Computed values

With a switching path (energies and Berry phases in r2SCAN), we obtain for Ba₂MoO₅ (space group #33) an intrinsic coercive field of 2.6 MV/cm.
With a switching path (energies and Berry phases in r2SCAN), we obtain for Ta₁₂MoO₃₃ (space group #5) an intrinsic coercive field of 139.1 MV/cm.
With a switching path (energies and Berry phases in r2SCAN), we obtain for SrThO₃ (space group #161) an intrinsic coercive field of 12.0 MV/cm.